rock-salt CdTe (Fm-3m), (110) surface, 6.4 Å film / DFT-LDA / vacuum work function 5.08 eV; vs experiment: CdTe (F-43m): work function = 5.7 eV
(010)-oriented TiGeO4 surface (Cmmm), 13.0 Å film / GGA-PBE / calculated energy gap 1.40 eV
Mo2S3Se, 2D form / GFN1-xTB (tight binding) / calculated energy gap 1.27 eV
(11-20)-oriented InGaAlP3 surface (P3m1), 6.0 Å film / RPBE+D3 / calculated energy gap 0.71 eV